{"formula": "Al4P2AsSb", "sg": "P3m1", "xc": "PET-OMat-S (machine-learned potential)", "atomic volume [Å³ per atom]": 24}
{"formula": "orthorhombic Ca3YTe4", "sg": "#65", "xc": "HSEsol", "computed energy gap [eV]": 0.0}
{"formula": "cubic TaCo2", "sg": "#227", "xc": "PET-OMat-S (machine-learned potential)", "E_form [eV/atom]": -0.2}
{"formula": "orthorhombic La2Pt3Ag3", "sg": "#38", "xc": "DFT (PBEsol)", "atomic volume [Å³ per atom]": 20}